Crystal & Symmetry & Case & Method & Remark & Result \\
\hline
F6InNaSn & P312 & +1% (0001) biaxial strain & LDA & - & calculated band gap E_g 3.27 eV \\
D022 TiAl3 & I4/mmm & - & WC & - & DOS within ~0.2 eV of E_F 0.438 states/eV per atom; Fermi velocity averaged over the Fermi surface 4.610 10⁵ m/s \\
CSiTa2 & Pmn21 & - & HSE & - & DOS within ~0.2 eV of E_F 0.247 states/eV per atom \\
Ca3N4Sb4Sr & Cm & - & optB86b-vdW & doubtful: it includes the strain energy of another functional's geometry & formation energy -0.66 eV/atom \\
CoO2Pt & R-3m & - & GGA-PBEsol & - & DOS within ~0.2 eV of E_F 0.166 states/eV per atom; Fermi velocity averaged over the Fermi surface 6.300 10⁵ m/s \\
AlBi2Tl & I-42d & - & HSE03 & - & DOS within ~0.2 eV of E_F 0.057 states/eV per atom \\
Ta5Fe & P4/mmm & - & GGA-PBEsol & - & DOS within ~0.2 eV of E_F 0.821 states/eV per atom; spin polarization near the Fermi level 5.33 %; highest spin magnetic moment among all atomic sites 0.816 Bohr magnetons \\
Hf4CN3 & P4/mmm & - & MACE-MPA-0 (machine-learned potential) & - & elastic constant C44 144.2 GPa; polycrystalline Poisson's ratio ν (Hill average) 0.265; speed of sound (longitudinal, polycrystalline) 6.093 km/s; shear sound speed (polycrystalline) 3.446 km/s; Debye temperature Θ_D from the average sound velocity 501.1 K \\